First-principles data

TiTaCo<sub>4</sub>Pt<sub>2</sub> (space group Pmm2), neutral Co vacancy (site 1 of 4), 32-atom cell by r2SCAN (remark: doubtful) → density of states within about 0.4 eV of the Fermi level 0.500 states/eV per atom, spin polarisation near the Fermi level -57.28 %, net spin moment of the cell 10.03 μB, largest spin moment on one atom 1.542 μB
HfZr<sub>3</sub>C<sub>2</sub> (space group P-3m1), P replacing C (next to 6 Zr), 1 in 12 by r2SCAN → lattice constant a 6.683 Å, lattice constant c 5.417 Å, mean distance from the doped site to its 6 nearest neighbours 2.488 Å, change in volume per atom 1.657 %
CsAgSe4 (space group P212121), (001) surface, 13.9 Å film by SevenNet-l3i5 (machine-learned potential) → surface energy 0.06 J/m2
cubic zinc selenide, Si replacing Se, 1 in 16 by MACE-MPA-0+D3(BJ) (machine-learned potential) → substitution energy 3.24 eV
NaCl-type cadmium selenide, Y replacing Cd, 1 in 16 by PBEsol → substitution energy -3.78 eV
FeCoNiAl (space group F-43m), neutral Co antisite on the Al site, 32-atom cell by PBEsol (remark: doubtful) → net spin moment of the cell 37.27 μB
Mg<sub>3</sub>Pd<sub>2</sub>Ag<sub>3</sub> (space group P-62m) by PBEsol → density of states within about 0.4 eV of the Fermi level 0.320 states/eV per atom
Nb2CN (space group P63/mmc), Cl substituting for C, 1 in 8 by r2SCAN → lattice constant a 3.154 Å, lattice constant c 10.71 Å, mean distance from the doped site to its 6 nearest neighbours 2.518 Å, change in volume per atom 2.804 %
Ba<sub>6</sub>Pt<sub>2</sub>Au(10-10) surface (space group P-31m), 6.8 Å film by WC (remark: doubtful: it includes the strain energy of another functional's geometry) → surface energy 0.71 J/m2
CdZnO<sub>2</sub>(100) surface (space group Pna2<sub>1</sub>), 14.7 Å film by r2SCAN → surface energy 0.96 J/m2
RuNi<sub>8</sub>(100) surface (space group I4/mmm), 11.2 Å film by r2SCAN → density of states within about 0.2 eV of the Fermi level 0.925 states/eV per atom, spin polarisation near the Fermi level -52.96 %, largest spin moment on one atom 1.570 μB
Al<sub>2</sub>NP(11-20) surface (space group R3m), 5.2 Å film by HSE06 → ionization energy 5.73 eV
CdHg2S2Se (space group C2), neutral Se vacancy, 24-atom cell, from the pure elements by MACE-MPA-0+D3(BJ) (machine-learned potential) → defect formation energy 1.38 eV
Ti<sub>6</sub>RuCu<sub>5</sub>(010) surface (space group Cmm2), 19.6 Å film by HISS (remark: doubtful: it includes the strain energy of another functional's geometry) → surface energy 1.84 J/m2
PdPtS<sub>4</sub> (space group Fdd2) by vdW-DF3-opt1 (remark: doubtful: it includes the strain energy of another functional's geometry) → energy of formation -0.32 eV/atom
SrAgBiSe<sub>3</sub>(010) surface (space group P2<sub>1</sub>/m), 4.2 Å film by HISS+SOC → computed smallest direct gap 2.390 eV
gold(I) iodide (space group C2/m), neutral Au vacancy (site 1 of 2), 32-atom cell, I-rich by rev-vdW-DF2 (remark: doubtful: it includes the strain energy of another functional's geometry) → defect formation energy -0.33 eV
CrFe<sub>3</sub>Ir<sub>4</sub> (space group I4/mmm) by PBEsol (remark: doubtful) → net moment 0.59 μB/atom
Zr<sub>4</sub>CoNi (space group I422) by HSE06 → density of states within about 0.2 eV of the Fermi level 0.815 states/eV per atom
CaMn<sub>2</sub>I<sub>6</sub> (space group P-31m), S replacing I, 1 in 18 by vdW-DF-C09 → net spin moment of the cell 29 μB, largest spin moment on one atom 4.457 μB
Ga<sub>2</sub>AlInSe<sub>6</sub> (space group Cm) by rev-vdW-DF2 → energy of formation -0.61 eV/atom
BaCu<sub>2</sub>Al(010) surface (space group Pmmn), 10.4 Å film by PBEsol → surface energy 0.99 J/m2
MgCd<sub>3</sub>Zn<sub>2</sub>Se<sub>6</sub> (space group Cm), S replacing Se (site 4 of 6), 1 in 18 by HSE06 → computed widest gap near the Fermi level 2.007 eV, computed gap between filled and empty levels 2.007 eV
Sc<sub>2</sub>CrC<sub>2</sub>(001) surface (space group C2/m), 5.5 Å film by HSE06 → computed band gap 0.00 eV
YCoSi(100) surface (space group P4/nmm), 7.8 Å film by HSE06 → work function 3.35 eV
CsInBr<sub>2</sub> (space group C2/c) by PET-OMAD-S (machine-learned potential) → energy of formation -1.27 eV/atom
MgCd<sub>2</sub>ZnS<sub>4</sub> (space group I-4), neutral Zn antisite on the Mg site, 32-atom cell, from the pure elements by HSE06 (remark: doubtful: it includes the strain energy of another functional's geometry) → defect formation energy 1.22 eV
CaCu<sub>2</sub>O<sub>3</sub> (space group Pmmn), Ga replacing Cu, 1 in 16 by PBEsol → density of states within about 0.4 eV of the Fermi level 0.292 states/eV per atom
double perovskite La<sub>2</sub>ZnPtO<sub>6</sub>(010) surface, 8.6 Å film by HSE06 → ionization energy 6.16 eV
Nb<sub>8</sub>Fe(001) surface (space group Fmmm), 20.5 Å film by N12 → density of states within about 0.2 eV of the Fermi level 1.068 states/eV per atom
VCrPt<sub>6</sub> (space group P4/mmm) by PBEsol → density of states within about 0.4 eV of the Fermi level 0.973 states/eV per atom, spin polarisation near the Fermi level 54.20 %, largest spin moment on one atom 2.934 μB, orbital moment of the most magnetic element 0.128 μB, energy of mixing from VPt3 and CrPt3 in the Pm-3m structure -20.49 meV/atom
MgRh<sub>4</sub>Zn<sub>2</sub>Ge (space group P4/mmm), neutral Ge vacancy, 32-atom cell by r2SCAN+D3(BJ) → density of states within about 0.4 eV of the Fermi level 0.458 states/eV per atom